{"compound": "NbMoS3Se", "system": "free-standing 2D crystal", "method": "r2SCAN", "calculated band gap [eV]": 0.0}